First-principles data

Q: What does rev-vdW-DF2 give for the band of the Hf-O stretch of OH bonded to Hf (mixed with the motion of the slab's own bonds; the highest in wavenumber of 3 such; one mode per cell) at the reacting site before the step Hf-O-H* + SiH(NMe2)3 → Hf-O-SiH(NMe2)2* + HNMe2 (earlier: HfCl4 binds at O-H and loses Cl as HCl, then H2O replaces the grafted group's Cl with OH, releasing HCl (three times)) on α-cristobalite SiO2(101) with 4.9 single silanols per nm² (1.6 nm² cell) (remark: such values missed their lab check in r2SCAN+rVV10; less sure, as it couples to atoms that were held)?
A: The harmonic normal-mode frequency is 685 cm^-1.